Calculated properties

crystal, case, functional, isotropic ¹³C hyperfine coupling constant [MHz], dipolar ¹³C hyperfine coupling constant T (A∥ = a_iso + 2T) [MHz], local spin population from Voronoi analysis [electrons], site-projected net spin of s character (PAW sphere) [electrons], N_p↑ − N_p↓ in the atom's PAW sphere [electrons]
cubic diamond (carbon), "Al_C-Be_C pair, charge 0, spin 1/2, about Cs symmetry, nucleus: C with 3 C at 1.50 to 1.53 Å and 1 Al at 1.87 Å, 2.78 Å from the atom with the most spin, mean of 2 alike", HSE06 hybrid DFT, 21.3, 9.50, 0.077, 0.004, 0.050